* 4H-SiC (space group P63mc, no. 186), Cr_{Si} defect, 4H polytype, charge -2, spin 2, on the quasi-cubic site of Si, about C3v symmetry: PBEsol on HSE06 geometries sum of C atomic spin populations 0.39 electrons, sum of Cr atomic spin populations 3.01 electrons, sum of Si atomic spin populations 0.60 electrons